Calculated properties

TiO2 (P3221), -0.75% biaxial strain in the (0001) plane by GGA-PBEsol → electron effective mass m* 1.15 m₀ [measured: unstrained TiO2 (anatase, I41/amd): electron mass = 1 m_e (smallest effective mass, slightly oxygen-deficient)]
rocksalt AgBr (Fm-3m, No. 225), (111) biaxial strain, ε = -1% by r2SCAN meta-GGA → electron effective mass m* 0.22 m₀ [measured: unstrained AgBr (Fm-3m): electron mass = 0.287 m_e (polaron)]
γ-GaSe (R3m), +1% biaxial strain in the (0001) plane by optB88-vdW (remark: doubtful: the gap is so narrow that the bands may be inverted) → electron effective mass m* 0.07 m₀ [measured: unstrained GaSe (phase not stated): electron mass = 1.6 m_e (along c)]
TiBr2, sheet, +1.2% uniaxial strain along a shortest lattice vector by r2SCAN meta-GGA (remark: doubtful: the gap is so narrow that the bands may be inverted) → electron effective mass m* 1.45 m₀
AsSSe2Tl3 (Cm, No. 8), -1.6% uniaxial deformation along [001] by GGA-PBEsol → electron effective mass m* 0.44 m₀
CuHfLi2NaSe4 (P-42m, No. 111) by GGA-PBEsol (remark: doubtful) → electron effective mass m* 0.88 m₀
hexagonal MoTe2, (0001) biaxial strain, ε = +1.5% by DFT-LDA → electron effective mass m* 0.53 m₀
Ba2SrTi3O9 (Cmmm) by GGA-PBEsol → electron effective mass m* 0.56 m₀
gallium indium oxide GaInO3 (P63/mmc, No. 194) by r2SCAN meta-GGA → electron effective mass m* 0.22 m₀
gallium aluminum indium oxide Ga2AlInO6 (R3, No. 146), at 6 GPa by GGA-PBEsol → electron effective mass m* 0.27 m₀
Ga2SeTe3Tl2 (Fmm2, No. 42) by GGA-PBE → electron effective mass m* 0.48 m₀
anatase-type O2Sn by PBE+D3 → electron effective mass m* 0.22 m₀ [measured: O2Sn (P42/mnm): electron mass = 0.3 m_e (density-of-states)]
S3Se5W4 (Pm, No. 6) by GFN1-xTB (tight binding) (remark: doubtful) → electron effective mass m* 0.66 m₀
indium gallium aluminum oxide In2GaAlO6 (R3, No. 146) by GGA-PBEsol → electron effective mass m* 0.22 m₀
Sr2MnO4 (I4/mmm), +1% uniaxial strain along [110] by GGA-PBEsol (remark: doubtful) → electron effective mass m* 0.38 m₀
lanthanum yttrium oxide La4Y2O9 (C2/m, No. 12), (001) biaxial strain, ε = +1% by GGA-PBE (remark: doubtful) → electron effective mass m* 1.36 m₀
Br2MgP2Y2 (R3m, No. 160) by TPSS → electron effective mass m* 0.40 m₀
tin zinc sulfide SnZnS2 (P-6m2, No. 187), with the lattice vectors of PbZnS2 by rVV10 (remark: doubtful) → electron effective mass m* 0.67 m₀
Zn3GeO4 (Cm) by rev-vdW-DF2 (remark: doubtful: it relaxed to a cell whose proportions differ from the given one's by over 8%) → electron effective mass m* 0.17 m₀
monoclinic MoO4Rb2, +0.75% uniaxial deformation along [100] by GGA-PBE (remark: doubtful) → electron effective mass m* 2.19 m₀
ZnN4H8Br2 (C2/m), -1% biaxial strain in the (001) plane by DFT-LDA → electron effective mass m* 0.57 m₀
HfO9Sr3TiZr (Amm2, No. 38), (100) biaxial strain, ε = +0.75% by r2SCAN meta-GGA → electron effective mass m* 0.82 m₀
LuGdO3 (P3m1) by r2SCAN meta-GGA → electron effective mass m* 2.24 m₀
Ge3N8SiSn2 (C2/m, No. 12) by AM05 → electron effective mass m* 0.19 m₀
GeSi5Sn2 (Cmm2, No. 35) by r2SCAN meta-GGA → electron effective mass m* 0.32 m₀
Ge2N4Si (Cc, No. 9), (010) in-plane biaxial strain of -4.5%, no out-of-plane cell relaxation by optB86b-vdW → electron effective mass m* 0.48 m₀
GeO2Zn (P4mm, No. 99) by r2SCAN+rVV10 → electron effective mass m* 0.59 m₀
orthorhombic GeS (Pnma), +3% biaxial strain in the (100) plane by rSCAN → electron effective mass m* 0.31 m₀
lead cadmium tin sulfide PbCdSn2S4 (C2/m, No. 12) by GLLB-SC → electron effective mass m* 0.30 m₀
scandium bismuth aluminum oxide Sc2BiAlO6 (P-6m2, No. 187) by GGA-PBEsol → electron effective mass m* 0.68 m₀
Ge3Si7 (Cm), -0.8% uniaxial strain along [010] by GFN1-xTB (tight binding) (remark: doubtful: the gap is so narrow that the bands may be inverted) → electron effective mass m* 0.33 m₀
BaSr2Ti3O9 (P-3m1), +1% biaxial strain in the (0001) plane, other dimensions held by r2SCAN meta-GGA (remark: doubtful: the result may have an error that comes from the set-up or the analysis) → electron effective mass m* 0.63 m₀